Computed values

formula, symmetry, system, theory, result
PbVAsO6, P312, -, r2SCAN, lattice parameter a 4.968 angstrom; cell parameter along the c axis 5.365 angstrom
V3Ag2SbS6, P-62m, -, r2SCAN, density of states within about 0.4 eV of the Fermi energy 0.547 states/eV per atom
Sc4Co3Cu, P4/mmm, -, PBEsol, lattice parameter a 3.074 angstrom; cell parameter along the c axis 12.74 angstrom; density ρ 5.795 g/cm^3; mean nearest-neighbour distance 2.675 angstrom; mean Co–neighbor distance (8 nearest neighbors) 2.667 angstrom
ordered Mg0.5Cd0.5S, Pmc21, "neutral antisite magnesium on the cadmium sublattice, 32-atom supercell", HSE06, theoretical maximum gap around the Fermi energy 3.348 eV; theoretical gap between the highest occupied and lowest unoccupied levels 3.348 eV